Computed values

With r2SCAN with independent particles and HSE06's gap, at 589 nm, we obtain for CaAs2O6 in P-31m a birefringence at 589 nm, if that lies below the direct gap of 0.057 and a refractive index at 589 nm, if that lies below the direct gap of 1.83.